First-principles data

DFT-PBE predicts that SnAlZnNa$_6$ (C2/m) (SL with (m, n) = (2, 2)) has a mean nearest-neighbor distance d$_{NN}$(Sn) of 2.603 angstrom and a mean nearest-neighbor distance d$_{NN}$(Al) of 2.468 angstrom.